DFT results

Compound	Symmetry	Case	Theory	Remark	Result
bare (101) surface of anatase TiO₂	-	surface Ti atom (bonded to 5 O, and to N of the adsorbate; 0.6 Å below the adsorbate-free surface's top heavy atom) beside intact adsorbed SiMe3(NMe2), adsorption density 0.86 nm⁻²	r2SCAN ΔSCF on r2SCAN+rVV10 geometries	its lab check passed, but had no case like this; less sure for a transition metal in a compound	initial-state part of the Ti 2p3/2 shift (relative to the substrate's own line) -0.07 eV
clean TiN(100) surface	-	surface Ti atom (bonded to 5 N, and to Si of the adsorbate; 0.1 Å below the adsorbate-free surface's top heavy atom) beside reacted SiI4 (split into I3Si (on Ti) and I (on Ti)), adsorption density 0.86 nm⁻²	r2SCAN+rVV10	other products may be lower	shortest bond length Ti-N 2.08 Å; longest bond length Ti-N 2.15 Å; bond length Ti-Si (to the adsorbate) 2.62 Å
zinc blende GaN with Mg on 37.5% of the cation sites and W on 12.5% of the cation sites	-	stress-free, one quasi-random Ga24Mg18W6N48 cell	DFT-PBEsol	not checked against measurements	lattice constant a 4.621 Å
ZrSiO₄	I4₁/amd, No. 141	lithium replacing zirconium (LiZr)	r2SCAN with HSE06 band edges	a further charge may be stable	lowest stable charge -3 e
(CH₃)₂NNH₂* → N(CH₃)₂* + NH₂* on (CH₃)₃CN-precovered Mo(110) (2.9 (CH₃)₃CN/nm²)	-	supercell area of 1.75 nm²	harmonic transition-state theory on RPBE//rev-vdW-DF2	any barrier to entering the layer is left out; may be too fast, as any rise to the separated fragments isn't counted	log10 of the reaction probability per collision from the gas (300 °C, if the layer doesn't block it) -21.0
α-cristobalite SiO2(101) with 4.9 single silanols per nm²	-	etch step (*O)SiF3 + HF(g) + HF(g) → *OH + HF(g) + SiF4(g) (HF breaking the last Si-O back bond, with a second HF as the proton's relay; once the site has reacted with 2 HF), 1.63 nm² cell	rev-vdW-DF2//r2SCAN+rVV10	r2SCAN+rVV10 missed its lab check on barriers; a higher saddle may lie on the way; the saddle covers only a later part of the step	activation barrier (from the adsorbed state) 1.42 eV; transition-state energy (relative to the separated reactants) 0.16 eV
cubic Sc₂O₃	Ia3̄, No. 206	zirconium replacing scandium neighboring an oxygen vacancy (ZrSc–VO), ground-state configuration in each charge state	DFT-r2SCAN	not checked against measurements	relaxation volume (charge -1, Fermi level at the valence band top) 4.1 Å³; relaxation volume (charge -1, Fermi level at the conduction band bottom) 2.8 Å³; slope of the formation energy with tensile biaxial strain in the (001) plane (charge -1, Fermi level at the valence band top, minimum over orientations) -73 meV/%; slope of the formation energy with tensile biaxial strain in the (001) plane (charge -1, Fermi level at the valence band top, maximum over orientations) -15 meV/%; slope of the formation energy with tensile strain under uniaxial stress along [110] (charge -1, Fermi level at the valence band top, minimum over orientations) -41 meV/%; slope of the formation energy with tensile strain under uniaxial stress along [110] (charge -1, Fermi level at the valence band top, maximum over orientations) -5 meV/%
alpha-quartz GeO₂	P3₁21, No. 152	gold replacing germanium (AuGe), at the chemical-potential limit giving the lowest formation energy, Δμ(Au) = 0 eV, Δμ(Ge) = -3.08 eV (elemental references)	r2SCAN with HSE06 band edges	not converged with the cell's size; not checked against measurements	formation energy with Fermi level at valence band top (charge +2) 2.42 eV
HF attack on a SiH(GeH₃)₂-OH cluster representing SiGe with Si–O bond rupture in aqueous medium	-	with 3 extra explicit water molecules and 1 M etchant, via an associative route	B3LYP-D4/C-PCM	this method missed its lab check	Gibbs energy rise at 25 °C (between the two points that set ωB97M-V's barrier) 65.8 kJ/mol
Nb_Cu defect 2.1 Å below the Cu(111) surface	-	-	RPBE on rescaled rev-vdW-DF2 geometries	the same calculation in rev-vdW-DF2 missed its lab check on pure metals	substitution energy (Nb taken from solid Nb, Cu returned to solid Cu) 1.22 eV; segregation energy (from the like site 4.1 Å deep, negative if this site is favored) 0.04 eV
monoclinic HfO2	P21/c	N on O's site next to N on O's site, on the O site with 4 Hf neighbours at a mean 2.20 Å and the O site with 4 Hf neighbours at a mean 2.20 Å, net spin 0 μB at charge 0 and 1 μB at charge -1, in a metastable form at charge 0	DFT-HSE06	one charge is never the lowest (negative U); a lower electronic state was found; the carrier changes its orbital on the way; the host also self-traps holes; such barriers missed their lab check, and real ones can be far lower	classical capture barrier from the configuration-coordinate curves (hole capture at charge -1) 0.06 eV; Marcus capture barrier (hole capture at charge -1) 0.00 eV
a-GaZnO (Ga:Zn = 1:2)	-	O atom (neighbours Ga at 1.87 Å (which has 4 O), Zn at 1.89 Å (4 O), Zn at 2.02 Å (4 O)), quenched configuration 4, free of defects, after an energy-lowering rearrangement, broadening width 1 eV, measured ZnO peak used as the energy calibration standard	LAK with a full core hole on r2SCAN geometries	not checked against measurements; a learned potential made the glass	peak cross-section of the O K-edge absorption (1st of 4 peaks) 1.29 Mb; peak cross-section of the O K-edge absorption (2nd of 4 peaks) 0.71 Mb; peak cross-section of the O K-edge absorption (3rd of 4 peaks) 0.55 Mb; peak cross-section of the O K-edge absorption (4th of 4 peaks) 0.47 Mb
A-La₂O₃	-	yttrium replacing lanthanum neighboring zirconium replacing lanthanum (YLa–ZrLa), ground-state configuration in each charge state	DFT-r2SCAN	not checked against measurements	relaxation volume (charge -1, Fermi level at the valence band top) -7.3 Å³; relaxation volume (charge -1, Fermi level at the conduction band bottom) -7.6 Å³; slope of the formation energy with tensile biaxial strain in the (001) plane (charge -1, Fermi level at the valence band top) 99 meV/%; slope of the formation energy with tensile strain under uniaxial stress along [100] (charge -1, Fermi level at the valence band top, minimum over orientations) -42 meV/%; slope of the formation energy with tensile strain under uniaxial stress along [100] (charge -1, Fermi level at the valence band top, maximum over orientations) 49 meV/%
aqueous half-reaction [TeOF3(OH)2]⁻ + 2 H⁺ + 2 e⁻ ⇌ [TeF3(OH)2]⁻ + H2O	-	-	ωB97M-V/SMD//B3LYP-D4 with no outer waters	this method missed its lab check; the method's mean absolute error on like measurements is 0.49 V	standard reduction potential vs SHE 1.18 V
Si vacancy containing added H near the interface of Si₃N₄ with the (001) face of Si	-	at a depth of 1.2 Å in the Si from interface 1	DFT-HSE06	one site in one model; includes a wider rearrangement of the stack; the carrier is trapped on other atoms nearby; not checked against measurements	binding energy (positive if bound) relative to interstitial H 8.5 Å into the Si (Fermi level at mid-gap of Si) 3.06 eV; binding energy (positive if bound) relative to interstitial H 8.5 Å into the Si (Fermi level at the CBM of Si) 2.98 eV
the reaction Al(CH3)3* → Al(CH3)2* + CH3* on Al/Sc-terminated Al3Sc(111) precovered with 3.0 (Cp) per nm²	-	2.03 nm² cell	RPBE//rev-vdW-DF2	the surface itself rearranges; may include a further rebuilding of the surface; the reactant is unbound in this method, so this means little	activation barrier from the adsorbed reactant 1.51 eV